DFT results

formula, system, theory, Bader charge of the Ni atom in charge state +1 [e], Bader charge of the Ni atom in charge state 0 [e], Bader charge of the Ni atom in charge state -1 [e]
greenockite (CdS), Ni(Cd) defect, r²SCAN+rVV10, 0.91, 0.89, 0.61